{"formula": "Ca4OS3", "sg": "Pmn21", "case": "+3.6% shear strain between [100] and [010]", "xc": "PET-MAD-S 1.6 (machine-learned potential)", "strain energy [meV/atom]": 0.457, "shear component of the stress tensor [GPa]": 0.143}
{"formula": "CuPb2As3", "sg": "Cc", "case": "+3% biaxial strain in the (010) plane, other dimensions held", "xc": "PET-MAD-S 1.6 (machine-learned potential)", "strain energy [meV/atom]": 17.55, "average in-plane stress (σxx + σyy)/2 (tensile > 0) [GPa]": 3.197}